Pt3Ag2 in P-3m1 was studied in HSE06 hybrid DFT, where its formation energy per atom equals 0.0 eV per atom.